Calculated properties

## Fe2O3 (R-3c)
r2SCAN results
D(E) averaged from about 0.2 eV below to about 0.2 eV above E<sub>F</sub>: 0.913 states/eV per atom
spin polarization near the Fermi level: -33.50 %
highest spin magnetic moment among all atomic sites: 3.038 Bohr magnetons
measured: Fe2O3 (α, R-3c): ordered moment 4.9 μB (for Fe)

## RhAg<sub>2</sub>Br<sub>6</sub> (P-31m), sheet, 2-layer
PBEsol results
D(E) averaged from about 0.2 eV below to about 0.2 eV above E<sub>F</sub>: 1.005 states/eV per atom

## GaAg<sub>6</sub>Au<sub>5</sub>, (001) film, t<sub>film</sub> ≈ 12 Å, surface ∥ parent {110}_tet, In replacing the outermost Ag
BEEF-vdW results
remark: doubtful
work function Φ: 4.39 eV

## Sn2GeSi (Ama2), (010) surface, 12.1 Å film, hydrogen-capped
HISS results
remark: doubtful: this k-mesh is coarse for a metal
E<sub>vac</sub> − E<sub>VBM</sub>: 4.77 eV

## vacancy-ordered double perovskite caesium zirconium chloride, (111) face, thickness t = 12.0 Å
PBEsol results
electron affinity (EA): 3.15 eV

## SnZrS<sub>4</sub> (C2/m), sheet, 2-layer
LDA results
electron band mass: 0.66 m_e

## InPt<sub>4</sub>NiFe<sub>2</sub> (Fmmm)
HSE06 results
net spin moment: 1.09 μB per atom

## Zn<sub>2</sub>Hf<sub>3</sub>Y<sub>2</sub> (R3m), substitutional mercury on the zinc site (next to 4 Hf, 4 Y and 3 Zn), site fraction 1/8
SevenNet-l3i5 (machine-learned potential) results
substitution energy: -0.19 eV

## ZrScSr<sub>2</sub>O<sub>6</sub> (P2<sub>1</sub>/c), neutral strontium antisite on the scandium site, 40-atom host supercell
HISS results
D(E) averaged from about 0.4 eV below to about 0.4 eV above E<sub>F</sub>: 0.517 states/eV per atom

## indium pyrosilicate (C2/m), substitutional niobium on the silicon site, x_Nb = 25%
PBEsol results
remark: doubtful: differences from other cells or methods may come from unequal k-meshes, smearings or other settings
highest spin magnetic moment among all atomic sites: 0.123 Bohr magnetons

## kotulskite (PdTe) (P63/mmc), V substituting for Pd, 1 in 16
r2SCAN results
a-axis lattice constant: 4.182 angstrom
unit-cell edge length c: 5.756 angstrom
⟨d⟩ from the doped site to its 8 NNs: 2.833 angstrom
volume change per atom: 0.354 %

## CoLaPoO<sub>6</sub> (P312), neutral interstitial helium atom, vs. pure elements, 27 atoms/cell
PBEsol results
remark: doubtful: the cell isn't fully relaxed
formation energy: 0.64 eV

## Sn<sub>2</sub>InPdBa (I4mm)
MACE-MPA-0 (machine-learned potential) results
formation energy from the elements: -0.60 eV/atom

## SnCu<sub>2</sub>Cl<sub>6</sub> (R3), substitutional lead on the copper site (site 2 of 2), site fraction 1/8
r²SCAN+D3(BJ) results
a-axis lattice constant: 6.439 angstrom
unit-cell edge length c: 18.33 angstrom
⟨d⟩ from the doped site to its 3 NNs: 2.848 angstrom
volume change per atom: 6.600 %

## GeSb2Te4 (R3m), Si substituting for Te (next to 6 Sb), 1 in 28
HSE06 results
remark: doubtful: it includes the strain energy of another functional's geometry
substitution energy: 1.64 eV

## InAgFr<sub>2</sub>Cl<sub>6</sub> (Fm-3m), substitutional magnesium on the indium site, site fraction 1/4
r²SCAN+rVV10 results
highest spin magnetic moment among all atomic sites: 0.112 Bohr magnetons